First-principles data

Formula; Case; Theory; Remark; Result
reaction Ru(CH3)Cp(CO)2* → Ru(CH3)(CO)2* + (Cp)* on Ru(0001) precovered with 10.1 H per nm²; 1.59 nm² cell; harmonic transition-state theory on optB88-vdW//rev-vdW-DF2; "the same calculation in rev-vdW-DF2 missed its lab check on clean surfaces' barriers; the search may have missed a lower arrangement of the layer; DFT didn't follow the whole path; may be too fast, as any rise to the separated fragments isn't counted"; "200 °C forward rate constant, log10(k/s⁻¹) 7.4; 300 °C forward rate constant, log10(k/s⁻¹) 8.6; 400 °C forward rate constant, log10(k/s⁻¹) 9.5; base-10 logarithm of the reaction probability per incident gas molecule at 300 °C, if not blocked by the layer 0.0"
surface step MoO2Br2* + Al* → MoO2Br* + AlBr* on an Mo(321) slab carrying 5.4 preadsorbed Al atoms per nm²; 1.11 nm² cell; harmonic transition-state theory on RPBE//rev-vdW-DF2; "it may split as it lands; may be too fast, as any rise to the separated fragments isn't counted"; "common logarithm of the rate constant of the forward reaction in s⁻¹ per site, at 200 °C and unit coverages 9.7; common logarithm of the rate constant of the forward reaction in s⁻¹ per site, at 300 °C and unit coverages 10.2; common logarithm of the rate constant of the forward reaction in s⁻¹ per site, at 400 °C and unit coverages 10.6"
reaction Rh(EtCp)(chd)* → Rh(cyclo[CH2CHCHCHCHCH])(EtCp)* + H* on Rh(211) precovered with 7.9 NH per nm²; 1.78 nm² cell, chd: 1,3-cyclohexadiene; harmonic transition-state theory on RPBE//rev-vdW-DF2; "may be too fast, as any rise to the separated fragments isn't counted; the reactant is unbound in this method, so this means little"; "200 °C forward rate constant, log10(k/s⁻¹) -1.2; 300 °C forward rate constant, log10(k/s⁻¹) 1.2; 400 °C forward rate constant, log10(k/s⁻¹) 2.9"
elementary step *N2O → *NO + *N on Ir(111) in the presence of 1.9 adsorbed MeCp per nm²; 1.61 nm² cell; harmonic transition-state theory on RPBE//rev-vdW-DF2; "the barrier may be too high, as the path starts above the reactants' lowest state; the reactant is unbound in this method, so this means little"; "200 °C forward rate constant, log10(k/s⁻¹) 8.6; 300 °C forward rate constant, log10(k/s⁻¹) 9.4; 400 °C forward rate constant, log10(k/s⁻¹) 10.0"
elementary step RuCl4(ads) + Al(ads) → RuCl3(ads) + AlCl(ads) on Al-terminated RuAl(100) at a precoverage of 14.9 Al nm⁻²; 1.07 nm² cell; harmonic transition-state theory on rev-vdW-DF2; "this method missed its lab check on clean surfaces' barriers; an adsorbed state may be short-lived; the layer is metastable; the barrier may be too low, as DFT didn't follow the whole path; only an estimate, as no saddle converged; may be too fast, as any rise to the separated fragments isn't counted; further bonds break past the saddle"; "common logarithm of the rate constant of the forward reaction in s⁻¹ per site, at 200 °C and unit coverages 5.5; common logarithm of the rate constant of the forward reaction in s⁻¹ per site, at 300 °C and unit coverages 6.8; common logarithm of the rate constant of the forward reaction in s⁻¹ per site, at 400 °C and unit coverages 7.8"
the reaction Cu(acac)2* → Cu(acac)* + acac* on Al-terminated θ-CuAl2(001) precovered with 3.8 CH3 per nm²; 1.83 nm² cell, acac: acetylacetonate; harmonic transition-state theory on RPBE//rev-vdW-DF2; "the surface itself rearranges; an adsorbed state may be short-lived; it may split as it lands; the search may have missed a lower arrangement of the layer; may be too fast, as any rise to the separated fragments isn't counted"; "200 °C forward rate constant, log10(k/s⁻¹) 9.2; 300 °C forward rate constant, log10(k/s⁻¹) 9.8; 400 °C forward rate constant, log10(k/s⁻¹) 10.2"
decomposition of chemisorbed or physisorbed CH3CH(CH3)N to surface-bound CH3CH(CH2)N and H on Co/Si-terminated CoSi2(110); -; harmonic transition-state theory on RPBE//rev-vdW-DF2; -; "200 °C forward rate constant, log10(k/s⁻¹) -0.4; 300 °C forward rate constant, log10(k/s⁻¹) 1.8; 400 °C forward rate constant, log10(k/s⁻¹) 3.4; log10 of the reverse rate constant in s⁻¹ at 300 °C, per site at unit coverages 7.9"